DFT results

RPBE//rev-vdW-DF2 gives the overall deposition reaction WCl₆(g) + 3/2 Si₂H₆(g) → W(s) + 3 SiCl₂(g) + 9/2 H₂(g) (remark: this method missed its lab check, putting depositions too far uphill) an electronic reaction energy ΔEr of 0.32 eV, a Gibbs free energy of reaction at 200 °C and 1 bar partial pressure of each gas of -3.22 eV, a Gibbs free energy of reaction at 300 °C and 1 bar partial pressure of each gas of -3.89 eV and a Gibbs free energy of reaction at 400 °C and 1 bar partial pressure of each gas of -4.56 eV.
HISS gives Si on Hf's site next to Si on Hf's site in monoclinic HfO2 [P21/c] (net spin 1 μB at charge +1 and 0 μB at charge 0) (remark: from an extrapolated curve; such barriers missed their lab check, and real ones can be far lower) a Marcus barrier for electron capture in charge state +1 of 1.70 eV.
HSE06 on r2SCAN geometries predicts that an O atom (bonded to 1 Ga and 2 Zn; to 1 Ga and 3 Zn without the defect; 2.77 Å from the defect) at an O vacancy holding one H (charge +1; as H on metal; the missing O was bonded to 1 Ga and 3 Zn; nearest metals Zn at 1.7 Å, Zn at 2.0 Å, Ga at 2.1 Å, Zn at 2.9 Å and Ga at 3.4 Å) in amorphous GaZnO_x (Ga/Zn = 1/1) (remark: such values missed their lab check; a learned potential made the glass) has a ¹⁷O QCC (C_Q) of 3.02 MHz.
rev-vdW-DF2 predicts that a WS₂ multilayer of 5 layers stacked AbA CaC AbA BcB CaC (stacking notation starts at the bottom, capitals mark anions) (remark: not checked against measurements; this method probably binds layers somewhat too strongly) has a binding energy per pair of adjacent layers of 22.54 meV/Å^2.
r2SCAN + T-matrix gives copper replacing indium (Cu_In) in c-In₂O₃ (In site with S₆ symmetry, charge state +2) (remark: not checked against measurements; the defect's scattering is probably a little low; a charged defect's resonance can depend on the cell's size; sensitive to a small gap between the defect's levels) a lowest resonant phonon-scattering frequency, sharp or broad, from the scattering phase shifts of 4.6 THz.
r2SCAN ΔSCF on r2SCAN+rVV10 geometries gives a C atom (in C11H19O2Ti; bonded to 3 H and O) of the adsorbed product of the step O-Ti(C5Me5)(OMe)2* + H2O → O-Ti(C5Me5)(OH)(OMe)* + MeOH (earlier: Ti(C5Me5)(OMe)3 binds at O-H and loses OMe as MeOH) on hydroxylated anatase TiO₂(001) slab with 4.7 terminally bound OH per nm² of surface (surface coverage 0.78 nm⁻²) (remark: not checked against measurements; the real surface's full reconstruction is left out; the product may have lower forms) a core-level C 1s binding-energy shift (relative to C bonded to 3 H and O in gaseous Ti(C5Me5)(OMe)3) of 0.30 eV, an initial-state part of the C 1s shift (relative to C bonded to 3 H and O in gaseous Ti(C5Me5)(OMe)3) of 1.30 eV and a final-state (screening) part of the C 1s shift (relative to C bonded to 3 H and O in gaseous Ti(C5Me5)(OMe)3) of -1.00 eV.
harmonic transition-state theory on rev-vdW-DF2 gives the reaction CH3NHC* → CH2NHC* + H* on Co/Si-terminated CoSi2(110) (remark: this method missed its lab check on barriers) a log10 kf(200 °C) in s⁻¹ of 0.4, a log10 kf(300 °C) in s⁻¹ of 2.4, a log10 kf(400 °C) in s⁻¹ of 3.8 and a lg(k_rev/s⁻¹) at 300 °C, site-normalised, unit coverages of 5.2.
HISS gives C on O's site with added H near the interface of amorphous Al2O3 on β-Ga2O3(-201) (at a depth of 3.4 Å inside the β-Ga₂O₃, measured from interface 1) (remark: one site in one model; the same calculation in HSE06 missed its lab check) a (+1/-1) charge transition level above the VBM of β-Ga₂O₃ of 3.43 eV.